CsCo2Ta3O10 in P4/mmm, tetragonal by r²SCAN → largest atomic spin magnetic moment 2.700 μ_B